Computed values

Crystal	System	Method	Remark	Result
InGaZnO4 in the amorphous phase	Zn atom (bonded to 3 O and 1 H; to 4 O without the defect; 1.67 Å from the defect) at an O vacancy holding one H (charge +1; as H on metal; the missing O was bonded to 2 Ga and 1 Zn; nearest metals Zn at 2.2 Å, Ga at 2.2 Å, Ga at 2.4 Å, Zn at 2.8 Å and Ga at 3.2 Å)	LAK on r²SCAN geometries	such values missed their lab check; a learned potential made the glass	quadrupole coupling C_Q of ⁶⁷Zn 18.8 MHz
a-InGaZnO (In:Ga:Zn = 4:1:1)	Zn atom (bonded to 4 O; 2.42 Å from the defect) at interstitial H (charge -1; as a hydroxyl; nearest metals In at 2.3 Å, Zn at 2.4 Å, In at 2.5 Å, Zn at 2.5 Å and In at 2.7 Å)	DFT (r2SCAN)	such values missed their lab check; a learned potential made the glass; it may ionize in a larger cell; metals trap two of the electrons, and in HSE06 such forms are almost never as stable as charge +1	quadrupole coupling C_Q of ⁶⁷Zn -21.0 MHz; field-gradient asymmetry η 0.41
a-InGaZnO (In:Ga:Zn = 1:1:2)	Zn atom (bonded to 4 O; 2.40 Å from the defect) at interstitial H (charge +1; as a hydroxyl; nearest metals Zn at 2.4 Å, Zn at 2.6 Å, Zn at 2.9 Å, In at 2.9 Å and In at 3.4 Å)	HSE06 on r²SCAN geometries	such values missed their lab check; a learned potential made the glass	quadrupole coupling C_Q of ⁶⁷Zn 23.4 MHz
a-InGaZnO (In:Ga:Zn = 1:3:6)	Zn atom (bonded to 5 O; 3.70 Å from the defect) at interstitial H (charge -1; as a hydroxyl; nearest metals Zn at 2.4 Å, Zn at 2.4 Å, Zn at 2.6 Å, Zn at 2.7 Å and In at 2.7 Å)	HSE06 on r²SCAN geometries	such values missed their lab check; a learned potential made the glass; it may ionize in a larger cell; metals trap two of the electrons, and in HSE06 such forms are almost never as stable as charge +1	quadrupole coupling C_Q of ⁶⁷Zn 9.9 MHz
amorphous In-Ga-Zn oxide (In:Ga:Zn = 4:2:3)	Zn atom (bonded to 5 O; to 4 O without the defect; 2.36 Å from the defect) at interstitial H (charge -1; as a hydroxyl; nearest metals Zn at 2.4 Å, Zn at 2.4 Å, Ga at 2.5 Å, Zn at 2.6 Å and Ga at 2.8 Å)	DFT (r2SCAN)	such values missed their lab check; a learned potential made the glass; it may ionize in a larger cell; metals trap two of the electrons, and in HSE06 such forms are almost never as stable as charge +1; the sign means little, as η is near 1	quadrupole coupling C_Q of ⁶⁷Zn 32.0 MHz; field-gradient asymmetry η 0.91
a-InGaZnO (In:Ga:Zn = 5:1:6)	Zn atom (bonded to 4 O; 3.93 Å from the defect) at an O vacancy (charge 0; the missing O was bonded to 1 In, 1 Ga and 2 Zn; nearest metals Ga at 1.5 Å, In at 2.0 Å, Zn at 2.1 Å, Zn at 2.8 Å and Zn at 2.9 Å)	LAK on r²SCAN geometries	such values missed their lab check; a learned potential made the glass	quadrupole coupling C_Q of ⁶⁷Zn 22.9 MHz
amorphous In-Zn oxide (In:Zn = 1:3)	Zn atom (bonded to 4 O; 2.86 Å from the defect) at an O vacancy (charge 0; the missing O was bonded to 3 In and 1 Zn; nearest metals In at 2.0 Å, In at 2.0 Å, In at 2.7 Å, Zn at 2.7 Å and Zn at 2.9 Å)	DFT (r2SCAN)	such values missed their lab check; a learned potential made the glass; it may ionize in a larger cell; the sign means little, as η is near 1	quadrupole coupling C_Q of ⁶⁷Zn -17.3 MHz; field-gradient asymmetry η 0.92
amorphous indium-zinc oxide (1:1 In:Zn)	Zn atom (bonded to 4 O; 3.48 Å from the defect) at an O vacancy holding two H (charge 0; as two H on metals; the missing O was bonded to 3 In and 1 Zn; nearest metals Zn at 1.9 Å, In at 2.1 Å, In at 2.2 Å, In at 2.7 Å and Zn at 3.2 Å)	HSE06 on r²SCAN geometries	such values missed their lab check; a learned potential made the glass	quadrupole coupling C_Q of ⁶⁷Zn 16.9 MHz
a-InGaZnO (In:Ga:Zn = 2:1:1)	Zn atom (neighbours O at 1.91, 1.91 and 1.98 Å; H at 1.74 Å; nearest metal Zn at 3.03 Å; 1.74 Å from the defect) at an O vacancy holding one H (charge +1; as H on metal; the missing O was bonded to 3 In and 1 Zn; nearest metals Zn at 1.9 Å, In at 2.1 Å, In at 2.5 Å, In at 2.6 Å and Zn at 3.5 Å)	DFT (r2SCAN)	such values missed their lab check; a learned potential made the glass	quadrupole coupling C_Q of ⁶⁷Zn -18.0 MHz; field-gradient asymmetry η 0.87
a-InGaZnO (In:Ga:Zn = 1:3:2)	Zn atom (bonded to 4 O at 1.90 to 2.06 Å), quenched structure 5, no defects	r²SCAN with semicore states	such values missed their lab check; a learned potential made the glass	quadrupole coupling C_Q of ⁶⁷Zn -25.4 MHz
a-InGaZnO (In:Ga:Zn = 1:1:4)	Zn atom (bonded to 4 O; 3.26 Å from the defect) at interstitial H (charge -1; as H on metal; nearest metals Zn at 1.7 Å, Zn at 1.8 Å, Zn at 2.2 Å, Zn at 2.7 Å and Zn at 2.9 Å)	DFT (r2SCAN)	such values missed their lab check; a learned potential made the glass; usually not the lowest form at this charge	quadrupole coupling C_Q of ⁶⁷Zn -15.3 MHz; field-gradient asymmetry η 0.59
a-InGaZnO (In:Ga:Zn = 2:2:1)	Zn atom (bonded to 4 O; 2.30 Å from the defect) at interstitial H (charge -1; as a hydroxyl; nearest metals Zn at 2.3 Å, Ga at 2.4 Å, Ga at 2.4 Å, In at 2.8 Å and In at 2.9 Å)	DFT (r2SCAN)	such values missed their lab check; a learned potential made the glass; it may ionize in a larger cell; metals trap two of the electrons, and in HSE06 such forms are almost never as stable as charge +1	quadrupole coupling C_Q of ⁶⁷Zn -23.5 MHz; field-gradient asymmetry η 0.30
amorphous indium-zinc oxide (1:2 In:Zn)	Zn atom (bonded to 4 O at 1.90 to 2.08 Å), quenched structure 2, no defects	DFT (r2SCAN)	such values missed their lab check; a learned potential made the glass	quadrupole coupling C_Q of ⁶⁷Zn 23.5 MHz; field-gradient asymmetry η 0.64
amorphous gallium-zinc oxide (1:2 Ga:Zn)	Zn atom (bonded to 4 O; 3.34 Å from the defect) at an O vacancy holding one H (charge -1; as H on metal; the missing O was bonded to 2 Ga and 1 Zn; nearest metals Zn at 1.6 Å, Ga at 1.8 Å, Zn at 3.0 Å, Ga at 3.2 Å and Zn at 3.3 Å)	DFT (r2SCAN)	such values missed their lab check; a learned potential made the glass; metals trap two of the electrons, and in HSE06 such forms are almost never as stable as charge +1	quadrupole coupling C_Q of ⁶⁷Zn -18.2 MHz; field-gradient asymmetry η 0.51
amorphous In-Ga-Zn oxide (In:Ga:Zn = 3:1:2)	Zn atom (bonded to 4 O; 3.59 Å from the defect) at an O vacancy holding two H (charge 0; as two H on metals; the missing O was bonded to 4 In; nearest metals In at 1.9 Å, In at 2.2 Å, In at 2.4 Å, In at 2.4 Å and Ga at 3.4 Å)	LAK on r²SCAN geometries	such values missed their lab check; a learned potential made the glass	quadrupole coupling C_Q of ⁶⁷Zn -26.6 MHz
amorphous Ga-Zn oxide (Ga:Zn = 1:1)	Zn atom (bonded to 5 O; 3.05 Å from the defect) at an O vacancy (charge 0; the missing O was bonded to 2 Ga and 2 Zn; nearest metals Zn at 1.7 Å, Ga at 1.8 Å, Ga at 1.8 Å, Zn at 2.6 Å and Zn at 3.1 Å)	LAK on r²SCAN geometries	such values missed their lab check; a learned potential made the glass	quadrupole coupling C_Q of ⁶⁷Zn 16.3 MHz
amorphous gallium-zinc oxide (1:5 Ga:Zn)	Zn atom (bonded to 5 O; 2.52 Å from the defect) at interstitial H (charge +1; as a hydroxyl; nearest metals Zn at 2.3 Å, Zn at 2.4 Å, Zn at 2.5 Å, Zn at 2.7 Å and Zn at 2.7 Å)	LAK on r²SCAN geometries	such values missed their lab check; a learned potential made the glass; includes a lasting rearrangement of the glass; the sign means little, as η is near 1	quadrupole coupling C_Q of ⁶⁷Zn 7.7 MHz
amorphous In-Zn oxide (In:Zn = 1:5)	Zn atom (bonded to 3 O; to 4 O without the defect; 2.65 Å from the defect) at an O vacancy (charge +2; the missing O was bonded to 4 Zn; nearest metals Zn at 2.1 Å, Zn at 2.5 Å, Zn at 2.6 Å, Zn at 2.7 Å and Zn at 3.7 Å)	HSE06 on r²SCAN geometries	such values missed their lab check; a learned potential made the glass; includes a lasting rearrangement of the glass	quadrupole coupling C_Q of ⁶⁷Zn 49.4 MHz
a-InGaZnO (In:Ga:Zn = 1:2:1)	Zn atom (bonded to 4 O; 3.85 Å from the defect) at an O vacancy (charge 0; the missing O was bonded to 1 In and 2 Ga; nearest metals In at 1.6 Å, Ga at 1.7 Å, Ga at 2.1 Å, Ga at 3.5 Å and Ga at 3.7 Å)	DFT (r2SCAN)	such values missed their lab check; a learned potential made the glass	quadrupole coupling C_Q of ⁶⁷Zn 30.9 MHz; field-gradient asymmetry η 0.27
a-InGaZnO (In:Ga:Zn = 2:1:2)	Zn atom (bonded to 4 O; 3.70 Å from the defect) at an O vacancy holding one H (charge +1; as H on metal; the missing O was bonded to 3 In and 1 Ga; nearest metals Ga at 1.8 Å, In at 2.4 Å, In at 2.5 Å, In at 2.5 Å and Ga at 3.6 Å)	DFT (r2SCAN)	such values missed their lab check; a learned potential made the glass	quadrupole coupling C_Q of ⁶⁷Zn -25.3 MHz; field-gradient asymmetry η 0.85